According to r²SCAN, Sn2InCo9 in P-3m1 has a density of states within about 0.4 eV of the Fermi level of 0.849 states/eV per atom, a spin polarisation near the Fermi level of -61.60 % and a largest spin moment on one atom of 1.980 μB. According to TM, HgSn3Pb2Te6 in C2/m has a density of states within about 0.4 eV of the Fermi level of 0.307 states/eV per atom.